Calculated properties

Compound, Case, Functional, Remark, Quadrupole coupling C_Q of ⁶⁷Zn [MHz]
InGaZnO4 in the amorphous phase, "Zn atom (bonded to 4 O; 2.98 Å from the defect) at an O vacancy (charge 0; the missing O was bonded to 1 In and 2 Ga; nearest metals Ga at 1.6 Å, Ga at 1.8 Å, In at 2.3 Å, Zn at 2.9 Å and Zn at 3.0 Å)", LAK on r²SCAN geometries, such values missed their lab check; a learned potential made the glass, -24.1